the gas-phase reaction Al(Me-amd)3 → Al(Me-amd)2 + Me-amd, Me-amd: N,N'-dimethylacetamidinato / a collision-limit estimate on PBE0-D3(BJ) (remark: not checked against measurements) / common logarithm of an upper bound on the high-pressure-limit rate constant in s⁻¹ at 200 °C -27.6 / common logarithm of an upper bound on the high-pressure-limit rate constant in s⁻¹ at 300 °C -19.0 / common logarithm of an upper bound on the high-pressure-limit rate constant in s⁻¹ at 400 °C -13.0
the gas-phase reaction In(Me-amd) → In + Me-amd, Me-amd: N,N'-dimethylacetamidinato / a collision-limit estimate on CCSD(T)//PBE0-D3(BJ) (remark: not checked against measurements; spin-orbit coupling is treated only roughly; the program warned about an electronic state) / common logarithm of an upper bound on the high-pressure-limit rate constant in s⁻¹ at 200 °C -18.3 / common logarithm of an upper bound on the high-pressure-limit rate constant in s⁻¹ at 300 °C -12.3 / common logarithm of an upper bound on the high-pressure-limit rate constant in s⁻¹ at 400 °C -8.0
gas-phase reaction RuH2(PF3)4 → RuH(PF3)4 + H / a collision-limit estimate on PBE0-D3(BJ) (remark: not checked against measurements) / common logarithm of an upper bound on the high-pressure-limit rate constant in s⁻¹ at 200 °C -16.5 / common logarithm of an upper bound on the high-pressure-limit rate constant in s⁻¹ at 300 °C -10.6 / common logarithm of an upper bound on the high-pressure-limit rate constant in s⁻¹ at 400 °C -6.5
gas-phase reaction Zr(iBu)(OMe)3 → Zr(OMe)3 + iBu / a collision-limit estimate on ωB97M(2)//PBE0-D3(BJ) (remark: not checked against measurements) / common logarithm of an upper bound on the high-pressure-limit rate constant in s⁻¹ at 400 °C -1.9
gas-phase reaction [ZnH(OMe)]2 → 2 ZnH(OMe) / a collision-limit estimate on CCSD(T)//PBE0-D3(BJ) (remark: not checked against measurements) / common logarithm of an upper bound on the high-pressure-limit rate constant in s⁻¹ at 200 °C -2.2 / common logarithm of an upper bound on the high-pressure-limit rate constant in s⁻¹ at 300 °C 1.4 / common logarithm of an upper bound on the high-pressure-limit rate constant in s⁻¹ at 400 °C 3.9
the gas-phase reaction V(SiH3)Cl3 → VCl3 + SiH3 / a collision-limit estimate on r2SCAN-D4//PBE0-D3(BJ) (remark: not checked against measurements) / common logarithm of an upper bound on the high-pressure-limit rate constant in s⁻¹ at 200 °C 1.9 / common logarithm of an upper bound on the high-pressure-limit rate constant in s⁻¹ at 300 °C 4.7 / common logarithm of an upper bound on the high-pressure-limit rate constant in s⁻¹ at 400 °C 6.7
gas-phase reaction B(SiH3)3 → B(SiH3)2 + SiH3 / a collision-limit estimate on ωB97M-V//PBE0-D3(BJ) (remark: not checked against measurements) / common logarithm of an upper bound on the high-pressure-limit rate constant in s⁻¹ at 200 °C -19.2 / common logarithm of an upper bound on the high-pressure-limit rate constant in s⁻¹ at 300 °C -12.6 / common logarithm of an upper bound on the high-pressure-limit rate constant in s⁻¹ at 400 °C -7.9
gas-phase reaction Ga(C5Me5) → Ga + C5Me5 / a collision-limit estimate on ωB97M-V//PBE0-D3(BJ) (remark: not checked against measurements) / common logarithm of an upper bound on the high-pressure-limit rate constant in s⁻¹ at 200 °C -18.4 / common logarithm of an upper bound on the high-pressure-limit rate constant in s⁻¹ at 300 °C -12.3 / common logarithm of an upper bound on the high-pressure-limit rate constant in s⁻¹ at 400 °C -7.9
gas-phase reaction MoCl4(NCMe)2 → MoCl4(NCMe) + MeCN, NCMe: acetonitrile / a collision-limit estimate on ωB97M-V//PBE0-D3(BJ) (remark: not checked against measurements; at the collision or kT/h limit) / common logarithm of an upper bound on the high-pressure-limit rate constant in s⁻¹ at 200 °C 13.0
gas-phase reaction Ag(hfac)(PH3) → Ag(hfac) + PH3, hfac: hexafluoroacetylacetonato / a collision-limit estimate on PBE0-D3(BJ) (remark: not checked against measurements) / common logarithm of an upper bound on the high-pressure-limit rate constant in s⁻¹ at 200 °C 3.2 / common logarithm of an upper bound on the high-pressure-limit rate constant in s⁻¹ at 300 °C 5.7 / common logarithm of an upper bound on the high-pressure-limit rate constant in s⁻¹ at 400 °C 7.4
the gas-phase reaction Ti(OH)(OMe)3 → Ti(OMe)3 + OH / a collision-limit estimate on ωB97M(2)//PBE0-D3(BJ) (remark: not checked against measurements) / common logarithm of an upper bound on the high-pressure-limit rate constant in s⁻¹ at 200 °C -30.3 / common logarithm of an upper bound on the high-pressure-limit rate constant in s⁻¹ at 300 °C -21.8 / common logarithm of an upper bound on the high-pressure-limit rate constant in s⁻¹ at 400 °C -15.9